Simulation summary

We ran PBEsol on Co$_{Pt}$ (site 1 of 3) in BaPt$_{2}$P$_{3}$ (P2$_{1}$/c, #14) (substituted fraction x = 1/8) (remark: doubtful) and found that its total magnetization of the cell is 0.500 μB and its maximum local spin moment is 0.298 μB.
When Mg$_{5}$ZrTa$_{3}$ (Imm2, #44) is calculated with r²SCAN, the electronic density of states near the Fermi level (within about 0.4 eV) is 0.539 states/eV per atom, the Hill shear modulus is 50.80 GPa, the E$_{Hill}$ is 124.3 GPa, the energy relative to the composition-weighted average of Mg$_{5}$Zr$_{4}$ and Mg$_{5}$Ta$_{4}$ in their I4/mmm forms is 6.058 meV atom⁻¹, the Poisson's ratio (Voigt–Reuss–Hill average) is 0.224 and the longitudinal wave speed c$_{L}$ in a polycrystal is 4.585 km s⁻¹.
We ran HSE06 on Cs$_{2}$K$_{2}$ZnSb$_{2}$ (R$\bar{3}$m, #166) and found that its computed widest DOS gap near the Fermi level E$_{F}$ is 1.476 eV and its computed HOMO-LUMO gap is 1.476 eV.
We ran r²SCAN+D3(BJ) on a neutral Cl interstitial in K2NaSbCl6 (R3) (30-atom cell, from the pure elements) and found that its ΔE$_{f}$ is 0.30 eV.
When La$_{2}$CuIn$_{7}$ (P4mm, #99) is calculated with SOGGA, the electronic density of states near the Fermi level (within about 0.4 eV) is 0.421 states/eV per atom.
When a (010) slab of Mg$_{3}$S$_{2}$Se (Immm, #71) (slab thickness = 5.3 Å) is calculated with r²SCAN+D4 (remark: doubtful: it includes the strain energy of another functional's geometry), the surface energy is 0.51 J/m2.
We ran HSE06 on the (100) surface of InAlSe2 (I4/mcm) (8.1 Å film) and found that its WF is 5.20 eV.
When Si$_{C}$ in Zr$_{3}$V$_{3}$C (Fd$\bar{3}$m, #227) (substituted fraction x = 1/4) is calculated with HSE06, the electronic density of states near the Fermi level (within about 0.4 eV) is 0.918 states/eV per atom.